r²SCAN with half a core hole predicts that an O atom (neighbours In at 2.11 Å (which has 6 O), In at 2.13 Å (6 O), In at 2.14 Å (6 O), In at 2.40 Å (6 O)) in amorphous 3:1:1 indium-gallium-zinc oxide (sample 3, generated by quenching, no defect introduced, smeared by 1 eV, energy axis anchored to the peak position measured for ZnO) (remark: such values missed their lab check; a learned potential made the glass) has an O K-edge absorption onset at a cross section of 0.25 Mb of 531.40 eV, a center of gravity of the O K-edge absorption from 528 to 548 eV of 538.45 eV, an oxygen K-edge absorption peak energy (1st of 2 peaks) of 533.5 eV and an O K-edge XAS peak position (peak 2 of 2) of 539.1 eV.
DD-PBE0 predicts that hydrogen interstitial (H_i) in low-density amorphous InGaZnO4, density 5.53 g/cc (mean over samples, Fermi level at the conduction band minimum, against ½H2) (remark: a learned potential made the glass; not checked against measurements) has a defect formation energy at the lowest-energy site, q = +1 of -0.57 eV and an E_form at the most stable site (q = -1, hydride only for q = -1) of -0.02 eV.
r2SCAN gives S on O's site in α-Al2O3 [R-3c] (net spin 1 μB at charge +3 and 0 μB at charge +2, in a metastable form at charge +2) (remark: it has rearranged away from the named sites; one charge is never the lowest (negative U); such values missed their lab check) a reorganization energy in charge state +3, from the optimized geometry of charge state +2 of 1.50 eV and a reorganization energy in charge state +2, from the optimized geometry of charge state +3 of 2.71 eV.
ωB97M-V//ωB97X-D3(BJ) gives the gas-phase dissociative ionization e⁻ + HfCl3(OH) → HfCl2(OH) + Cl⁺ + 2 e⁻ (remark: not checked against measurements) a thermochemical reaction threshold ΔE(0 K) of 18.27 eV.
LDA gives wurtzite-structure GaN containing 2.08 at.% lithium and 4.17 at.% titanium relative to total cations (fully relaxed, single Ga45Ti2LiN48 SQS) (remark: not checked against measurements) a longitudinal acoustic velocity along c (open circuit) of 7.96 km/s.
HSE06 gives ZrO2 in the tetragonal P42/nmc structure with Ta replacing 6.25% of the cations and N replacing 3.12% of the anions (fully relaxed, single Zr30Ta2O62N2 SQS) (remark: not checked against measurements) a pseudocubic short-axis length of 5.076 Å, a pseudocubic lattice parameter b_pc, with a_pc ≤ b_pc ≤ c_pc of 5.076 Å and a max(a_pc, b_pc, c_pc) of 5.221 Å.
r²SCAN+rVV10 predicts that Ce-substituted Pca2₁ HfO2, 12.5% of cation sites (ε_biax = -2%, (111) film, one Hf28Ce4O64 SQS, monodomain, axes: 1 long, 3 along P (P = 0 in fluorite)) has a clamped-ion contribution to the piezoelectric constant e33 of 0.63 C/m², an internal-strain contribution to the piezoelectric constant e33 of -2.52 C/m² and a C33 at fixed internal atomic coordinates of 460 GPa.
binary-encounter-Bethe (BEB) theory on Hartree-Fock orbitals with an ωB97M-V threshold gives gaseous CH3Cl (name: chloromethane) (remark: not checked against measurements) a total ionisation cross section σ_ion for 12 eV electrons of 0.164 Å², a total ionisation cross section σ_ion for 15 eV electrons of 0.852 Å², a total ionisation cross section σ_ion for 20 eV electrons of 2.29 Å², a total ionisation cross section σ_ion for 30 eV electrons of 4.36 Å², a total ionisation cross section σ_ion for 50 eV electrons of 6.05 Å² and a total ionisation cross section σ_ion for 70 eV electrons of 6.36 Å².
r²SCAN-D4//ωB97X-D3(BJ) gives electron-impact ion-pair formation from gas-phase TiOI giving TiI⁺ and O⁻ (remark: not checked against measurements) a thermochemical reaction threshold ΔE(0 K) of 12.53 eV.
scalar-relativistic PBE0 gives an isolated pair of neutral Rb and Tl atoms (lowest electronic state found, head-on collision, by centre-of-mass energy) (remark: not checked against measurements; lacks spin-orbit coupling, which matters here) a r_min at 1 eV of 2.533 Å, a r_min at 3 eV of 2.248 Å, a r_min at 10 eV of 1.894 Å, a r_min at 30 eV of 1.569 Å and a r_min at 100 eV of 1.239 Å.
ωB97M-V//ωB97X-D3(BJ) predicts that the reaction ZrO(OH)(g) + e⁻ → ZrO(g) + OH⁺(g) + 2e⁻ (remark: not checked against measurements; a ground state's spin is unsure; spin-contaminated) has a thermochemical reaction threshold ΔE(0 K) of 18.08 eV.
r²SCAN+rVV10 predicts that the reaction O-H* + MoO2Cl2 → O-MoO2Cl* + HCl at a full inhibitor layer of (dimethylamino)trimethylsilane (bound by SiMe3(NMe2) + H* → SiC3H9* + C2H7N; 2.8 per nm²), less one molecule per cell, on OH-terminated amorphous SiO2 (4.1 OH nm⁻²) (1.45 nm² supercell) (remark: one patch of a glass that a learned potential made; the slab has a lower form) has a reacting H–Cl bond distance at the saddle point of 1.47 Å, a reacting Mo–O bond distance at the saddle point of 2.02 Å, a reacting O–H bond distance at the saddle point of 1.32 Å and a reacting Mo–Cl bond distance at the saddle point of 2.77 Å.